At the r2SCAN+rVV10 shifted to the HSE06 gap level, RbTlCdCl6 [P312] shows a direct absorption edge (α = 1 μm⁻¹) of 3.88 eV, a calculated absorption onset relative to the band gap of 0.21 eV, a direct absorption edge (α = 10 μm⁻¹) of 4.22 eV, a direct optical absorption coefficient α at λ = 589 nm of 0.00 per μm and a η_max of an ideal 0.5 μm thick solar cell (direct transitions only) of 0.2 %. According to r2SCAN shifted to the HSE06 gap, F₆PbPu [R3̄m] has a direct absorption edge (α = 1 μm⁻¹) of 3.84 eV, a calculated absorption onset relative to the band gap of 0.05 eV, a direct absorption edge (α = 10 μm⁻¹) of 5.55 eV, a direct optical absorption coefficient α at λ = 589 nm of 0.00 per μm and a η_max of an ideal 0.5 μm thick solar cell (direct transitions only) of 0.2 %.